Calculated properties

| Formula | Space group | System | Functional | Remark | Result |
|---|---|---|---|---|---|
| AuAgIn4 | P4/mmm | - | PBEsol | - | DOS near EF (about ±0.4 eV) 0.337 states/eV per atom |
| monoclinic barium bismuthate | No. 12 | - | PBEsol | - | DOS near EF (about ±0.4 eV) 0.079 states/eV per atom |
| InZnPd₄Sc₂ | No. 166 | Mg_Sc defect, on 1 of 8 sublattice sites | PBEsol | - | DOS near EF (about ±0.4 eV) 0.521 states/eV per atom |
| MnNb₈ | No. 139 | (1 0 0) facet, 9.7 Å thin film | PBEsol | - | surface energy σ 2.60 J/m^2 |
| GeSi₅ | No. 186 | Ge_Si× defect (site 2 of 5), supercell of 48 atoms, under germanium-rich conditions | LDA | doubtful: it includes the strain energy of another functional's geometry | formation energy 0.04 eV |
| Fe₂Ca₂Ge₂N | No. 12 | (0 1 0) facet, 3.9 Å thin film | SevenNet-l3i5 (machine-learned potential) | - | surface energy σ 0.97 J/m^2 |
| Nb₄Ta₂C₃N₃ | No. 164 | V_Nb× defect (site 1 of 2), periodic cell with 48 atoms | r²SCAN+SOC | - | DOS near EF (about ±0.4 eV) 0.289 states/eV per atom |
| Mo₅Ta₃ | No. 107 | - | r²SCAN+SOC | doubtful: it includes the strain energy of another functional's geometry | E_form -0.14 eV/atom |